fergusonite yttrium orthoniobate; HSE06 hybrid DFT; magnetization M: 0.00 μ_B/atom
Na$_{3}$AsS$_{3}$ (trisodium trithioarsenite) (P2$_{1}$3); r2SCAN+rVV10; magnetization M: 0.00 μ_B/atom
As1 Ir1 Se1 (P2$_{1}$3); r2SCANh; magnetization M: 0.00 μ_B/atom
YRuB$_{2}$ (yttrium ruthenium boride) (Pnma); r2SCAN meta-GGA; magnetization M: 0.00 μ_B/atom
Sc$_{2}$FeC$_{2}$ (scandium iron carbide) (C2/m); r2SCAN meta-GGA; magnetization M: 0.00 μ_B/atom
Zr5C3As2 (R-3m); r2SCAN meta-GGA; magnetization M: 0.00 μ_B/atom
Nd$_{2}$PdO$_{4}$ (neodymium palladium oxide) (Cmce); r2SCAN meta-GGA (remark: 4f moments left out); magnetization M: 0.00 μ_B/atom
Th(TeO$_{3}$)$_{2}$ (thorium tellurite) (P2$_{1}$/c); r2SCAN meta-GGA; magnetization M: 0.00 μ_B/atom
KPt$_{4}$Si$_{4}$ (potassium platinum silicide) (I422); r2SCAN meta-GGA; magnetization M: 0.00 μ_B/atom
Al2CTe (I-42d); HSE06 hybrid DFT; magnetization M: 0.00 μ_B/atom
Ba2SeO5 (Pnma); HSE06 hybrid DFT; magnetization M: 0.00 μ_B/atom
Sc$_{2}$TiIr$_{5}$B$_{2}$ (scandium titanium iridium boride) (P4/mbm); DFT (PBEsol); magnetization M: 0.00 μ_B/atom